Calculations on ZnSiO3 (010) in Pnc2, no. 30 (10.8 Å thick) with DFT (PBEsol) yield a computed Eg of 2.80 eV.
With HSE06 hybrid DFT, we obtain for YVO4 in I41/amd, no. 141 a computed Eg of 4.56 eV. When it is measured, the band gap is 3.8 eV.
Calculations on Ba5Se4Te (100) in Immm, no. 71 (4.7 Å thick) with HSE06 hybrid DFT yield a computed Eg of 3.08 eV.
Calculations on Hf2TiTaS2Te5Se in Pm, no. 6 with HSE06+D3(BJ) yield a computed Eg of 0.00 eV.
Calculations on Ca2RhF8 in C2/m with DFT (PBEsol) yield a computed Eg of 0.00 eV.
With HSE06 hybrid DFT, we obtain for Sr2NiCu (11-20) in R3m, no. 160 (8.3 Å thick) a computed Eg of 0.00 eV.
With DFT (PBEsol), we obtain for a (10-10) surface slab of Mn3Sn (roughly 9 angstroms thick) (remark: doubtful) a computed Eg of 0.00 eV.
Calculations on a 2D sheet of ZrGeSSe3 in Cmc21, no. 36 (2L) with HSE03 yield a computed Eg of 1.38 eV.
Calculations on the (10-10) surface of Sc6IrAs2 in P-62m (6.3 Å film) with HSE06 hybrid DFT yield a computed Eg of 0.00 eV.
Calculations on ZrNbSe4 in P2/m, no. 10 with HSE06+D3(BJ) yield a computed Eg of 0.00 eV.
With HSE06 hybrid DFT, we obtain for Cd4S3Te (11-20) in R3m, no. 160 (6.3 Å thick) a computed Eg of 2.41 eV.
Calculations on Bi2As2Se3O4 in Amm2, no. 38 with r²SCAN+rVV10 yield a computed Eg of 0.25 eV.
With MGGAC, we obtain for CdTe (001) in Pnma, no. 62 (15.3 Å thick) a computed Eg of 2.22 eV. When bulk CdTe (zincblende, F-43m) is measured, the band gap is 1.49 eV (298 K, direct).
With DFT (PBEsol), we obtain for HgSnBi2 (110) in Fm-3m, no. 225 (10.8 Å thick) a computed Eg of 0.00 eV.
With HSE06 hybrid DFT, we obtain for the (110) surface of Pd7Al3 in C2/m (3.9 Å film) a computed Eg of 0.00 eV.
Calculations on the (001) surface of CoNiSi in Pnma (10.5 Å film) with HSE06 hybrid DFT yield a computed Eg of 0.00 eV.